Calculated properties

spin-polarised G0W0 from HSE06 (with r2SCAN+U's spin-orbit coupling added) run on monoclinic Cd3Cu2O5 (C2/c, #15) finished: CBM spin splitting (G0W0+SOC, HSE06 starting point) = 0.18 eV, QP band gap E_g (G0W0/HSE06, with SOC) = 1.46 eV, onset of unoccupied d states measured from E_C (G0W0+SOC, HSE06 starting point) = 1.76 eV
spin-polarised G0W0 from HSE06 (with r2SCAN+U's spin-orbit coupling added) run on HgNi3O4 (P63/mmc) finished: CBM spin splitting (G0W0+SOC, HSE06 starting point) = 0.00 eV, QP band gap E_g (G0W0/HSE06, with SOC) = 1.81 eV, onset of unoccupied d states measured from E_C (G0W0+SOC, HSE06 starting point) = 3.69 eV
spin-polarised G0W0 from HSE06 (with r2SCAN+U's spin-orbit coupling added) run on monoclinic NbLi4O5 (C2/c, #15) finished: CBM spin splitting (G0W0+SOC, HSE06 starting point) = 2.81 eV, onset of unoccupied d states measured from E_C (G0W0+SOC, HSE06 starting point) = 2.80 eV